First-principles data

Formula  Symmetry  Theory  Remark  Electron effective mass [mₑ]
K2SCl4  I4/mmm, no. 139  WC  doubtful  0.82
Cs2ThAu2Se4  C2/m  MGGAC  -  0.79
SnGe3SeS2Te  Pm  r2SCAN+rVV10  -  0.89
Sb2SSe2  C2/m, no. 12  LDA  -  0.14
Al2In2BiAsSb2  Fmm2, no. 42  r2SCAN  -  0.04
Cs2Li2SSe  P4mm, no. 99  MGGAC  doubtful  0.63
CsKMg2As2  P4mm, no. 99  r2SCAN  -  0.18
Rb2TlPO4  Imm2, no. 44  r2SCAN  -  1.13
SrLa2Te2F4  I4/mmm, no. 139  r2SCAN+D3(BJ)  -  0.48
MgCd2ZnSe4  R3m, no. 160  HSE03  -  0.13
H2ScBr5  P1  r2SCAN+D3(BJ)  doubtful  1.80
Zn2GeSeS3  Cm  r2SCAN+SOC  -  0.29
KLiHgTe2  I-4m2  TASK  -  0.19
POBr  P4/nmm  HSE06+D3(BJ)  -  0.20
Cd2Zn2STe3  P3m1, no. 156  r2SCAN  -  0.13
ZnHfO3  R-3, no. 148  LDA  -  0.40
In4GaAs2P3  R3m, no. 160  r2SCAN  -  0.05
CsRbSn2Br6  R32, no. 155  MS0  -  0.19
Ca2MgS3  Immm, no. 71  PBEsol  doubtful  0.42
RbCuSe  I4/mmm, no. 139  r2SCAN  -  0.51
K2CaZnSTe2  Cm, no. 8  TM  -  0.27
LuSb2O4Cl  P4/mmm, no. 123  LDA (VWN)  -  0.26
AsP3Te6  Cm  mBEEF  doubtful: the gap is so narrow that the bands may be inverted  0.19
Rb2NaRhI2Br4  C2/m, no. 12  r2SCAN  doubtful  1.20
Cu2CdSiSe4  I-42m, no. 121  HLE17  -  0.15
KNaPb2Br6  R3, no. 146  PBEsol  -  0.61
Nb4Rh4Ga2BiSb  I-4, no. 82  r2SCAN  doubtful  0.24
BeAg2I2Br2  Fmm2  rSCAN  -  0.28
CsKNa2Te2  P4mm, no. 99  mBJ  -  0.34
ZrSe2I2  C2/m  r2SCAN+D3(BJ)  -  1.04
Cs3RbAu2Sb2  Pm, no. 6  vdW-DF-cx  doubtful  0.58
PbAtI  Cm, no. 8  rVV10  -  0.24